crystal	symmetry	system	functional	result
In2GaBi3	I-4m2	-	PBEsol+D3(BJ)	average DOS within approximately ±0.2 eV of the Fermi level 0.123 states/eV per atom
CaNiRuSi2	I-4m2	keeping the CaPdRuSi2 lattice	r2SCAN-L	average DOS within approximately ±0.2 eV of the Fermi level 0.486 states/eV per atom
TiMn2Ga	Fm-3m	(001) in-plane biaxial strain of -2.4%	PBEsol	average DOS within approximately ±0.2 eV of the Fermi level 0.541 states/eV per atom; average electron speed at the Fermi level 1.965 10⁵ m/s; spin polarization ratio near the Fermi energy -81.18 %; max. atomic spin moment m_s 1.729 μ_B; strain energy per atom 11.19 meV atom⁻¹; mean in-plane normal stress in the tension-positive convention -5.934 GPa
CsWBr6 (cesium hexabromotungstate(V))	R-3m	(0001) in-plane biaxial strain of +4.5%	r2SCAN+SOC	average DOS within approximately ±0.2 eV of the Fermi level 1.145 states/eV per atom; strain energy per atom 7.274 meV atom⁻¹; mean in-plane normal stress in the tension-positive convention 0.571 GPa
AgZnGaAl2	I4mm	-	HSE06	average DOS within approximately ±0.2 eV of the Fermi level 0.215 states/eV per atom
VRuRhPt	Pmmm	-	PBEsol	average DOS within approximately ±0.2 eV of the Fermi level 0.588 states/eV per atom; average electron speed at the Fermi level 4.682 10⁵ m/s; G_VRH 187.6 GPa; Hill-averaged Young's modulus 465.9 GPa; Poisson's ratio (Hill) 0.241; isotropic aggregate V_P 6.318 km/s
YHfPt4Si2	P-6m2	-	PBEsol	average DOS within approximately ±0.2 eV of the Fermi level 0.179 states/eV per atom; G_VRH 75.79 GPa; Hill-averaged Young's modulus 199.8 GPa; c11 300.6 GPa; c12 183.6 GPa; c13 105.1 GPa
Ba4GeP	P4/mmm	+5.4% [110]/[001] shear strain	LDA	average DOS within approximately ±0.2 eV of the Fermi level 0.787 states/eV per atom; strain energy per atom 1.475 meV atom⁻¹; τ 0.261 GPa
BaSrMg4In2Ga2	Amm2	-	HSE06	average DOS within approximately ±0.2 eV of the Fermi level 0.446 states/eV per atom
Au2TeS	Cmc21	-	LDA	average DOS within approximately ±0.2 eV of the Fermi level 0.298 states/eV per atom
ZrCu2Ga	Fm-3m	[111] axis strained by -2.25%, remaining dimensions unchanged	optB88-vdW	average DOS within approximately ±0.2 eV of the Fermi level 0.303 states/eV per atom; average electron speed at the Fermi level 7.309 10⁵ m/s; strain energy per atom 5.699 meV atom⁻¹; uniaxial tensile stress (negative in compression) -5.762 GPa
Re2GaC	R3m	-	optB86b-vdW	average DOS within approximately ±0.2 eV of the Fermi level 0.793 states/eV per atom; average electron speed at the Fermi level 3.506 10⁵ m/s